First-principles data

a-SiO₂ (low density) containing one interstitial Ir atom, total charge -1, E_F halfway between the band edges, sample mean over cells with the metal at each cell's lowest-energy site
functional: r2SCAN
remark: not checked against measurements; the glass is a bond-switching model
solution energy (against bulk Ir): 5.81 eV
solution energy (against a free Ir atom): -1.29 eV